CH2CCHCCH adsorbed on the ScSi (010) face terminated by scandium and silicon (c axis shortest, b axis longest) | rev-vdW-DF2 | ΔZPE_ads: 0.02 eV | net QTAIM charge on the adsorbate: -2.78 e | work function change upon adsorption at one adsorbate per 1.16 nm²: 0.35 eV | largest harmonic frequency of the adsorbed species: 3021 1/cm
PF3 adsorbed on Si-terminated Mo5Si3(110) | rev-vdW-DF2 | ΔZPE_ads: 0.05 eV | net QTAIM charge on the adsorbate: -0.24 e | work function change upon adsorption at one adsorbate per 1.01 nm²: 0.16 eV | largest harmonic frequency of the adsorbed species: 803 1/cm
SiCl2F2 adsorbed on Si/Ti-terminated Ti5Si3(0001) | rev-vdW-DF2 (remark: the program warned about an electronic state) | ΔZPE_ads: -0.01 eV | net QTAIM charge on the adsorbate: -1.27 e | work function change upon adsorption at one adsorbate per 1.44 nm²: 0.50 eV | largest harmonic frequency of the adsorbed species: 837 1/cm
Al[CH3C(NCH3)2]Cl2 adsorbed at the Al-terminated (10-11) facet of Ni2Al3, Me-amd: N,N'-dimethylacetamidinate | rev-vdW-DF2 | ΔZPE_ads: 0.01 eV | net QTAIM charge on the adsorbate: -2.84 e | work function change upon adsorption at one adsorbate per 1.21 nm²: 0.30 eV | largest harmonic frequency of the adsorbed species: 3042 1/cm
Mo(CH2CHCH2)Cp(CO)2 adsorbed on Mo(111) | rev-vdW-DF2 (remark: some starts fell apart, so it may be short-lived) | ΔZPE_ads: -0.18 eV | work function change upon adsorption at one adsorbate per 1.55 nm²: -0.45 eV
BH2OC(CF3)(CHC(CF3)(O)) adsorbed on Ir(100) | rev-vdW-DF2 (remark: a lower, chelated state may have been missed; some starts fell apart, so it may be short-lived) | ΔZPE_ads: -0.22 eV | net QTAIM charge on the adsorbate: -0.95 e | work function change upon adsorption at one adsorbate per 1.86 nm²: 0.13 eV | largest harmonic frequency of the adsorbed species: 2962 1/cm
Cu(P(CH3)3)(acac) adsorbed on Al/Cu-terminated θ-CuAl2(101), acac: acetylacetonate | rev-vdW-DF2 (remark: some starts fell apart, so it may be short-lived) | ΔZPE_ads: 0 eV | net QTAIM charge on the adsorbate: -0.89 e | work function change upon adsorption at one adsorbate per 1.88 nm²: -1.21 eV | largest harmonic frequency of the adsorbed species: 3110 1/cm
cyclo[CH(SiH3)CHCHCHCH] adsorbed on Si-terminated ZrSi2(021) (axes c < a < b) | rev-vdW-DF2 | ΔZPE_ads: 0 eV | net QTAIM charge on the adsorbate: -1.14 e | work function change upon adsorption at one adsorbate per 0.92 nm²: -0.69 eV | largest harmonic frequency of the adsorbed species: 3031 1/cm
H2 adsorbed on Al/Cu-terminated η2-CuAl(001) (axes b < c < a) | rev-vdW-DF2 | ΔZPE_ads: 0.04 eV | net QTAIM charge on the adsorbate: -0.02 e | work function change upon adsorption at one adsorbate per 1.23 nm²: -0.01 eV | largest harmonic frequency of the adsorbed species: 4264 1/cm
AlH3(N(CH3)3) surface species on Pt(111) | rev-vdW-DF2 | ΔZPE_ads: -0.07 eV | net QTAIM charge on the adsorbate: 0.12 e | work function change upon adsorption at one adsorbate per 1.29 nm²: 0.56 eV | largest harmonic frequency of the adsorbed species: 3058 1/cm